DFT results

Calculations on one H2 molecule in WO$_3$ glass (at the bottleneck in one periodic cell, closest contact 3.07 Å between H of the gas and O of the glass, opening centred 3.05 Å from the nearest atom of the undisturbed structure) with PBE0-D3(BJ) on r2SCAN+rVV10 geometries (remark: not checked against measurements; a learned potential made the glass; its cells are open ones, with large voids; a lower path may be missing; a structure isn't fully relaxed; the top is approximate, as no saddle converged) yield a diffusion barrier (highest point on the lowest-barrier path through the glass, relative to the lowest-energy site) of 0.06 eV.

Calculations on one Ne atom in La$_2$Si$_2$O$_7$ glass (at one cell's bottleneck, in a ring of 3 La, 1 Si and 4 O atoms, centred 1.3 Å from the nearest atom of the undisturbed glass, closest contact Ne to O 2.42 Å) with r2SCAN on r2SCAN+rVV10 geometries (remark: not checked against measurements; a learned potential made the glass; bonds of the glass change; a structure isn't fully relaxed) yield a diffusion barrier (highest point on the lowest-barrier path through the glass, relative to the lowest-energy site) of 1.57 eV.

Calculations on one He atom in Ta$_3$N$_5$ glass (at one cell's bottleneck, in a ring of 4 Ta and 4 N atoms, centred 1.66 Å from the nearest atom of the undisturbed glass, closest contact He to N 1.94 Å) with r2SCAN+rVV10 (remark: not checked against measurements; a learned potential made the glass; counted from a lower form of the glass) yield a diffusion barrier (highest point on the lowest-barrier path through the glass, relative to the lowest-energy site) of 1.64 eV.

Calculations on one Xe atom in a-SiCN:H (21 at.% H, Si$_{46}$N$_{32}$C$_{26}$H$_{28}$) (at one cell's bottleneck, in a ring of 10 Si, 6 C and 4 N atoms, centred 1.83 Å from the nearest atom of the undisturbed glass, closest contact Xe to H 2.49 Å) with r2SCAN+rVV10 (remark: not checked against measurements; the glass is a bond-switching model; counted from a lower form of the glass) yield a diffusion barrier (highest point on the lowest-barrier path through the glass, relative to the lowest-energy site) of 1.82 eV.

With rev-vdW-DF2 on r2SCAN+rVV10 geometries, we obtain for one N2 molecule in Y$_2$O$_3$ glass (at one cell's bottleneck, in a ring of 4 Y and 4 O atoms, centred 1.33 Å from the nearest atom of the undisturbed glass, closest contact N to O 2.00 Å) (remark: not checked against measurements; a learned potential made the glass; bonds of the glass change; the gas is partly an ion, which semilocal DFT favours; a lower path may be missing; counted from a lower form of the glass) a diffusion barrier (highest point on the lowest-barrier path through the glass, relative to the lowest-energy site) of 3.16 eV.

With r2SCAN+rVV10, we obtain for one N2 molecule in amorphous LaAlO3 (remark: not checked against measurements; a learned potential made the glass; in some cells a lower path may be missing, or the gas only turns or shifts at the saddle, or one of the path's saddles is unconfirmed, so the barrier may be too low, or what the saddle joins is unconfirmed, or the barrier is only a lower bound for its path, or counted from a lower form of the glass, or the top is approximate, as no saddle converged) an overall diffusion barrier along the optimal minimum-energy path (MEP) through the glass, referenced to the lowest-energy site (5-cell median) of 2.29 eV and a diffusion activation barrier E$_D$ with zero-point vibrational energy (deepest well to the highest point on the easiest path through the amorphous matrix, median for 5 cells) of 2.29 eV.